formula; symmetry; theory; remark; energy of mixing from SrPdAuAsSb and SrPdAuAsBi in the P4/nmm structure [meV/atom]
Sr4Pd4Au4As4Bi3Sb; I4mm, #107; r2SCAN+SOC; doubtful: it includes the strain energy of another functional's geometry; -3.621